First-principles data

decomposition of surface-bound NH3 to surface-bound NH2 and H on Ru(10-15) with 8.9 coadsorbed O atoms per nm², slab cell with a surface area of 1.35 nm²
functional: harmonic transition-state theory on rev-vdW-DF2
remark: this method missed its lab check on clean surfaces' barriers; the barrier may be too high, as the path starts above the reactants' lowest state; the layer rearranges into a higher form than its reference, and a lower one may exist; the search may have missed a lower arrangement of the layer; any barrier to entering the layer is left out
log10 of the reaction probability per collision from the gas (300 °C, if the layer doesn't block it): -4.1

reaction Rh(C2H4)2(Cp)* → Rh(cyclo[CCHCHCHCH])(C2H4)2* + H* on Rh(111) precovered with 5.1 H per nm², slab cell with a surface area of 1.57 nm²
functional: harmonic transition-state theory on optB88-vdW//rev-vdW-DF2
remark: the same calculation in rev-vdW-DF2 missed its lab check on clean surfaces' barriers; any barrier to entering the layer is left out; may be too fast, as any rise to the separated fragments isn't counted
log10 of the reaction probability per collision from the gas (300 °C, if the layer doesn't block it): 0.0

decomposition of surface-bound CH3OH to surface-bound CH2OH and H on Mo(110) with 6.2 coadsorbed Br atoms per nm², slab cell with a surface area of 1.12 nm²
functional: harmonic transition-state theory on optB88-vdW//rev-vdW-DF2
remark: the same calculation in rev-vdW-DF2 missed its lab check on clean surfaces' barriers; any barrier to entering the layer is left out
log10 of the reaction probability per collision from the gas (300 °C, if the layer doesn't block it): -5.7

AlH2Cl* → AlHCl* + H* on Ir(111)
functional: harmonic transition-state theory on RPBE//rev-vdW-DF2
log10 of the reaction probability per collision from the gas (300 °C): 0.0